Computed values

O4 Ra3 S2 Sr3 in P-1 was studied in SCAN+rVV10, where its electron effective mass equals 0.53 m_e.

Mo1 N4 V3 in P-6m2 was studied in PET-OMAD-S (machine-learned potential), where its volume equals 8.7 Å³/atom.

GaAl2N2As in P21 was studied in LDA (remark: doubtful), where its electron effective mass equals 0.37 m_e.

Within rMS-RPBEl, P1 Pd5 Si1 in P4/mmm (cell parameters taken from Ni5SiP) is found to have a calculated band gap of 0.00 eV.